Calculated properties

DFT (r2SCAN) gives Sc3Rh5Pd2P2 (I4/mmm) a V_zz(P) of -0.80 ×10²¹ V/m² and an asymmetry parameter of the electric field gradient at P of 0.00.